{"compound": "Na2Cd(SO4)2·4H2O", "space_group": "P21/c", "method": "r²SCAN", "rms vibrational amplitude of sodium along a single axis at T = 298 K [Å]": 0.136, "rms vibrational amplitude of cadmium along a single axis at T = 298 K [Å]": 0.116, "rms vibrational amplitude of hydrogen along a single axis at T = 298 K [Å]": 0.183, "rms vibrational amplitude of sulfur along a single axis at T = 298 K [Å]": 0.106, "rms vibrational amplitude of oxygen along a single axis at T = 298 K [Å]": 0.139}
{"compound": "Al₂V₂O₇", "space_group": "C2/c", "method": "r²SCAN+U", "rms vibrational amplitude of aluminum along a single axis at T = 298 K [Å]": 0.073, "rms vibrational amplitude of vanadium along a single axis at T = 298 K [Å]": 0.079, "rms vibrational amplitude of oxygen along a single axis at T = 298 K [Å]": 0.095}
{"compound": "double perovskite Ca₂CrTaO₆", "method": "r²SCAN+U", "rms vibrational amplitude of calcium along a single axis at T = 298 K [Å]": 0.080, "rms vibrational amplitude of chromium along a single axis at T = 298 K [Å]": 0.052, "rms vibrational amplitude of tantalum along a single axis at T = 298 K [Å]": 0.051, "rms vibrational amplitude of oxygen along a single axis at T = 298 K [Å]": 0.076}
{"compound": "MgMoO₄·H₂O", "space_group": "P1̄", "method": "r²SCAN", "rms vibrational amplitude of magnesium along a single axis at T = 298 K [Å]": 0.088, "rms vibrational amplitude of molybdenum along a single axis at T = 298 K [Å]": 0.080, "rms vibrational amplitude of oxygen along a single axis at T = 298 K [Å]": 0.117, "rms vibrational amplitude of hydrogen along a single axis at T = 298 K [Å]": 0.201}
{"compound": "Rb2BiMoO4(PO4)", "space_group": "Ibca", "method": "r²SCAN", "rms vibrational amplitude of rubidium along a single axis at T = 298 K [Å]": 0.148, "rms vibrational amplitude of bismuth along a single axis at T = 298 K [Å]": 0.093, "rms vibrational amplitude of molybdenum along a single axis at T = 298 K [Å]": 0.112, "rms vibrational amplitude of phosphorus along a single axis at T = 298 K [Å]": 0.091, "rms vibrational amplitude of oxygen along a single axis at T = 298 K [Å]": 0.138}
{"compound": "La₃BS₆", "space_group": "Cmc2₁", "method": "r²SCAN", "rms vibrational amplitude of lanthanum along a single axis at T = 298 K [Å]": 0.096, "rms vibrational amplitude of boron along a single axis at T = 298 K [Å]": 0.095, "rms vibrational amplitude of sulfur along a single axis at T = 298 K [Å]": 0.100}
{"compound": "ZnInRhO₄", "space_group": "Imma", "method": "r²SCAN", "rms vibrational amplitude of zinc along a single axis at T = 298 K [Å]": 0.078, "rms vibrational amplitude of indium along a single axis at T = 298 K [Å]": 0.068, "rms vibrational amplitude of rhodium along a single axis at T = 298 K [Å]": 0.055, "rms vibrational amplitude of oxygen along a single axis at T = 298 K [Å]": 0.072}
{"compound": "MgZn₂F₆", "space_group": "P3̄1m", "method": "r²SCAN", "rms vibrational amplitude of magnesium along a single axis at T = 298 K [Å]": 0.080, "rms vibrational amplitude of zinc along a single axis at T = 298 K [Å]": 0.086, "rms vibrational amplitude of fluorine along a single axis at T = 298 K [Å]": 0.096}